| compound | symmetry | system | functional | remark | calculated direct gap Eg,dir [eV] |
|---|---|---|---|---|---|
| MgZn3S2Se2 | R3m | uniaxially strained by -0.5% along [0001] | DFT-PBEsol | - | 1.445 |
| LiNbPtHg | F-43m | - | rSCAN | - | 1.012 |
| Cs2Ag2TiS4 | C222 | - | WC | - | 1.976 |
| ordered In0.25Al0.75Sb | P-43m | - | evGW0@r2SCAN | - | 1.545 |
| ordered In0.8Al0.2N | Imm2 | uniaxially strained by +1.2% along [010] | DFT-PBEsol | doubtful: the gap is so narrow that the bands may be crossed or inverted | 0.041 |
| SrZrP2O8 | C2/m | - | RS-DDH | - | 7.559 |
| ZrCoBi | F-43m | +2% uniaxial strain along [110], other dimensions held | HLE17 | - | 1.471 |
| MgTlBiCl6 | P312 | - | RS-DDH | - | 5.521 |
| CsCa4As3 | P4/mmm | - | MS0 | - | 1.213 |
| ordered BeS0.5Se0.5 | I-42d | at 5 gigapascals | DFT-HSE06 | - | 3.602 |
| BeCu2SiS4 | I-42m | (100) biaxial strain, ε = +3% | r2SCAN+D4 | - | 1.939 |
| Sr3Hf2PbO9 | P-3m1 | same cell size and shape as Ba3Hf2PbO9 | r2SCAN+rVV10 | - | 3.612 |